Q: What does r2SCAN give for an O atom (bonded to 2 In and 2 Zn; to 3 In and 1 Zn without the defect; 2.64 Å from the defect) at interstitial H (charge +1; as a hydroxyl; nearest metals Ga at 2.4 Å, Zn at 2.5 Å, In at 2.9 Å, Zn at 3.0 Å and Ga at 3.3 Å) in amorphous InGaZnO4 (cooled at 3 K/ps) (remark: not checked against measurements; a learned potential made the glass; without the cell's charged background, about 0.2 eV higher per unit of positive charge; with the core hole its sign may differ)?
A: The initial-state oxygen 1s core-electron binding energy minus its mean value in the film without defects is -0.55 eV and the O 1s binding energy shift in the initial-state approximation, relative to the same atom without the defect is 0.07 eV.

Q: What does r2SCAN give for an O atom (bonded to 4 Zn; 3.19 Å from the defect) at an O vacancy (charge 0; the missing O was bonded to 1 Ga and 2 Zn; nearest metals Ga at 1.5 Å, Zn at 1.5 Å, Zn at 1.9 Å, Ga at 3.0 Å and Zn at 3.3 Å) in amorphous Ga-Zn oxide (Ga:Zn = 1:2) (remark: not checked against measurements; a learned potential made the glass; with the core hole its sign may differ)?
A: The initial-state oxygen 1s core-electron binding energy minus its mean value in the film without defects is -0.09 eV and the O 1s binding energy shift in the initial-state approximation, relative to the same atom without the defect is -0.17 eV.

Task: estimate the r2SCAN result for an O atom (bonded to 1 In and 2 Ga; to 2 Ga without the defect; 3.53 Å from the defect) at an O vacancy (charge +2; the missing O was bonded to 1 In and 2 Ga; nearest metals Ga at 2.5 Å, In at 2.7 Å, In at 3.4 Å, Ga at 3.6 Å and Ga at 3.7 Å) in amorphous In-Ga-O with In:Ga = 1:5 (remark: not checked against measurements; a learned potential made the glass; includes a lasting rearrangement of the glass; without the cell's charged background, about 0.2 eV higher per unit of positive charge; with the core hole its sign may differ).
Answer: initial-state oxygen 1s core-electron binding energy minus its mean value in the film without defects -0.01 eV and O 1s binding energy shift in the initial-state approximation, relative to the same atom without the defect -0.20 eV

Task: estimate the r2SCAN result for an O atom (bonded to 2 Ga and 1 Zn; 2.66 Å from the defect) at an O vacancy holding one H (charge -1; as H on metal; the missing O was bonded to 3 Ga; nearest metals Ga at 1.9 Å, Ga at 2.0 Å, Ga at 2.5 Å, Ga at 2.9 Å and Zn at 3.0 Å) in amorphous Ga-Zn-O with Ga:Zn = 5:1 (remark: not checked against measurements; a learned potential made the glass; metals trap two of the electrons; includes a lasting rearrangement of the glass; without the cell's charged background, about 0.2 eV higher per unit of positive charge; with the core hole its sign may differ).
Answer: initial-state oxygen 1s core-electron binding energy minus its mean value in the film without defects -0.37 eV and O 1s binding energy shift in the initial-state approximation, relative to the same atom without the defect -0.10 eV